Crystal; System; Theory; Remark; Segregation energy from the same sort of site in bulk CuAl2 (negative if bound) (most stable site) [eV]
Ti substituting for Cu at the (101)[010] symmetric tilt grain boundary in θ-CuAl2; 1.08 solute atoms per nm²; r²SCAN; "not checked against measurements; a lower structure of the clean boundary exists"; -0.43